| Formula | Symmetry | Method | CIE 1976 lightness | a* | CIELAB b* | C* |
|---|---|---|---|---|---|---|
| Sc4NiRh2 | R-3m, #166 | r2SCAN meta-GGA | 74 | 6 | 14 | 15 |
| SrIr6SiSb3 | P-6m2, #187 | r2SCAN meta-GGA | 76 | 2 | -2 | 3 |
| Sc2Ni2Zn3 | C2/m | r2SCAN meta-GGA | 78 | 4 | 1 | 4 |
| Ti2AlN MAX phase | - | r2SCAN meta-GGA | 74 | -3 | -5 | 6 |
| BaIr2Zn2B | P4/mmm, #123 | r2SCAN meta-GGA | 70 | 0.00 | -3 | 3 |
| La2NiBi4 | P-4m2, #115 | r2SCAN+rVV10 | 69 | 4 | -2 | 4 |
| Ba2AuAs3 | Fmmm, #69 | r2SCAN+rVV10 | 72 | 0.00 | 3 | 3 |
| Sr4La2Bi3O2 | I4/mmm | r2SCAN+rVV10 | 65 | -5 | -1 | 5 |
| ScNb5 | Cmmm | r2SCAN meta-GGA | 79 | 3 | 3 | 5 |
| CaRuPtGe2 | I-4m2, #119 | r2SCAN meta-GGA | 72 | 4 | 4 | 6 |
| Sc4Os7Ge6 | Im-3m, #229 | r2SCAN meta-GGA | 74 | 4 | -2 | 4 |
| MgZr4InN2 | P-6m2 | r2SCAN meta-GGA | 77 | -2 | 1 | 3 |